DFT results

Crystal; Space group; System; Theory; Remark; Impurity–vacancy binding energy (positive if attractive) [eV]
RuTi; Pm-3m; vacancy-assisted Ag migration, substitutional on the Ti site, paired with V_Ti; r2SCAN; "not checked against measurements; may not be converged with the cell's size"; -0.29
AlSc; Pm-3m; vacancy-assisted Mo migration, from substitutional Mo on the Sc sublattice plus an Sc vacancy, the most stable pair having Mo on an Al site; RPBE on r2SCAN geometries; "not checked against measurements; the host rearranges differently round the pair and the lone vacancy"; 0.63